{"formula": "Hf4GaS8", "sg": "F-43m", "xc": "GGA-PBEsol", "remark": "without LO-TO splitting", "highest optical phonon frequency at Γ [1/cm]": 353}
{"formula": "AgPd2Zn", "sg": "Fm-3m", "case": "I4/mmm symmetry prior to optimization", "xc": "rMS-RPBEl", "ΔH_f [eV per atom]": -0.29}
{"formula": "Ca2AuP", "sg": "R3m", "xc": "HSE", "computed smallest direct gap [eV]": 1.169, "hole effective mass m_h* harmonically averaged over directions [m_e]": 0.691, "arithmetic mean of the Voigt and Reuss shear moduli [GPa]": 18.04, "E_VRH [GPa]": 46.56, "single-crystal elastic constant C11 [GPa]": 70.00, "single-crystal elastic constant C12 [GPa]": 27.52}
{"formula": "Al2InGaSe2S2", "sg": "P1", "xc": "HSE06+D3", "calculated density [g/cm³]": 3.648, "mean nearest-neighbour (NN) spacing [angstrom]": 2.358, "lattice parameter along the a axis [angstrom]": 7.620, "lattice constant b [angstrom]": 7.622, "unit-cell edge length c [angstrom]": 11.34}